crystal & space group & functional & mean electron effective mass [m_e] \\
\hline
AgAl2O2(AsO4) & C2/c & r²SCAN & 0.44 \\
C22H14Br2N2 & Pnc2 & r2SCAN+rVV10 & 13.00 \\
orthorhombic Ag1 Au1 Se1 & Cmcm & r²SCAN & 0.30 \\
monoclinic F5 Li2 Mo1 O1 & Cm & r2SCAN+U & 17.00 \\
triclinic C$_{7}$H$_{10}$FO$_{7}$PS & P$\bar{1}$ & r2SCAN+rVV10 & 20.00 \\
triclinic C$_{6}$H$_{2}$Cl$_{3}$NO$_{2}$ & P$\bar{1}$ & r2SCAN+rVV10 & 23.00 \\
monoclinic Ge1 I2 N2 & C2/m & r2SCAN+rVV10 & 0.40 \\
monoclinic C$_{15}$H$_{18}$Cl$_{2}$O & C2 & r2SCAN+rVV10 & 6.70 \\
rhombohedral Al6 C3 N2 & R$\bar{3}$m & HSE06+SOC & 0.44 \\
trigonal Ac1 Cr1 O6 Te1 & P312 & r2SCAN+U & 0.66 \\
Y2SnS4 & Fd-3m & r2SCAN+rVV10 & 0.61 \\
triclinic C$_{8}$H$_{7}$IO$_{2}$Ru & P$\bar{1}$ & r2SCAN+rVV10 & 2.40 \\
trigonal La2 Se3 & P$\bar{3}$m1 & r2SCAN+rVV10 & 0.83 \\
C16H12N2O & P1 & r2SCAN+rVV10 & 21.00 \\
rhombohedral F1 H1 K1 Rb1 & R3m & r²SCAN & 0.56 \\
rhombohedral Bi1 Nb1 O6 Ra2 & R$\bar{3}$ & r²SCAN & 1.20 \\
CsRbOs2O8 & C2/m & r2SCAN+rVV10 & 7.00 \\
monoclinic Ag1 Cl8 Na2 Os1 & P2/m & r2SCAN+rVV10 & 5.30 \\
rhombohedral Hf3 O8 Pb1 Rb2 & R3m & r²SCAN & 1.10 \\
orthorhombic Br1 H1 Pt1 & Ama2 & r2SCAN+rVV10 & 1.00 \\
tetragonal Cu1 Mg30 O32 Y1 & P4/mmm & r²SCAN & 0.37 \\
Rb4AuHBr2 & P2/m & r2SCAN+rVV10 & 0.58 \\
monoclinic C$_{2}$H$_{4}$N$_{4}$S & P2$_{1}$/c & r2SCAN+rVV10 & 3.20 \\
monoclinic Ca4 F10 Li1 & C2/m & r²SCAN & 10.00 \\